crystal	system	method	remark	result
chlorine transfer to the surface (MoCl5* → MoCl4* + Cl*) on tetragonal MoSi2(112) with Si termination and an initial Si adatom density of 16.9 nm⁻²	cell cross-section 1.24 nm^2	r2SCAN+rVV10//rev-vdW-DF2	the same calculation in rev-vdW-DF2 missed its lab check on clean surfaces' barriers; the surface itself rearranges; the layer rearranges into a lower form than its reference; the layer has a lower arrangement that the search missed; counts from the reactant's rearranged layer; the top may be too high, as its layer is in a higher form than the reactant's	transition-state energy relative to the adsorbed reactant 0.84 eV
the reaction SiFI* → SiI* + F* on Co/Si-terminated CoSi(100)	-	optB88-vdW//rev-vdW-DF2	the same calculation in rev-vdW-DF2 missed its lab check	transition-state energy relative to the adsorbed reactant 0.72 eV
reaction Ir(MeCp)(chd)* → Ir(cyclo[C(CH2)CHCHCHCH])(chd)* + H* on Ir(111) precovered with 7.4 O per nm²	1.61 nm² cell, chd: 1,3-cyclohexadiene	optB88-vdW//rev-vdW-DF2	the same calculation in rev-vdW-DF2 missed its lab check on clean surfaces' barriers; an adsorbed state may be short-lived; the barrier may be too high, as the path starts above the reactants' lowest state	transition-state energy relative to the adsorbed reactant 1.26 eV
the reaction CHNC(CH3)NC* → CNC(CH3)NC* + H* on Ru(0001)	-	rev-vdW-DF2	this method missed its lab check	transition-state energy relative to the adsorbed reactant 0.38 eV
the reaction cyclo[CH2CH2CH2CH2CH2CH]* → cyclo[CH2CH2CH2CH2CHCH]* + H* on N/Ti-terminated TiN(100)	-	optB88-vdW//rev-vdW-DF2	the same calculation in rev-vdW-DF2 missed its lab check	transition-state energy relative to the adsorbed reactant 1.12 eV
the reaction CHCHO* → C2H2* + O* on Rh(211)	-	rev-vdW-DF2	this method missed its lab check	transition-state energy relative to the adsorbed reactant 0.65 eV
CH3C(CH2)NC(CH3)N(a) → CH3C(CH2)N(a) + CH3CN(a) on the copper (111) surface	-	optB88-vdW//rev-vdW-DF2	the same calculation in rev-vdW-DF2 missed its lab check	transition-state energy relative to the adsorbed reactant 1.21 eV
decomposition of adsorbed Ir(C2H4)2 to adsorbed Ir(C2H4) and adsorbed C2H4 on Al/Ir-terminated IrAl(110)	-	RPBE//rev-vdW-DF2	-	transition-state energy relative to the adsorbed reactant 0.85 eV
NH2N_ad → NH2_ad + N_ad on TaN(10-11) (ε phase, N termination)	-	RPBE//rev-vdW-DF2	-	transition-state energy relative to the adsorbed reactant 0.39 eV
reaction CH3NH2* → CH3* + NH2* on Si/Ti-terminated C54-TiSi2(131) (axes a < b < c)	-	r2SCAN+rVV10//rev-vdW-DF2	the same calculation in rev-vdW-DF2 missed its lab check	transition-state energy relative to the adsorbed reactant 2.01 eV; transition-state energy referenced to the vapor-phase reactant 0.26 eV
*HCOOH → *CHOH + *O on Mo(110) predosed with fluorine to 7.1 atoms nm⁻²	cell cross-section 1.12 nm^2	r2SCAN+rVV10//rev-vdW-DF2	the same calculation in rev-vdW-DF2 missed its lab check on clean surfaces' barriers; the layer rearranges into a higher form than its reference, and a lower one may exist; the barrier may be too high, as the path starts above the reactants' lowest state	transition-state energy relative to the adsorbed reactant 0.64 eV; reverse activation energy relative to the separately adsorbed products 1.40 eV
decomposition of adsorbed CH3NC(CH3)NC to adsorbed CH3CNCH3 and adsorbed CN on Al/Ni-terminated NiAl(110)	-	optB88-vdW//rev-vdW-DF2	the same calculation in rev-vdW-DF2 missed its lab check	transition-state energy relative to the adsorbed reactant 0.75 eV